Within r2SCAN, TaNb$_{2}$Al$_{12}$ (Cm) is found to have a ⟨d$_{NN}$⟩ (Ta site, 10-fold coordination) of 2.763 Å.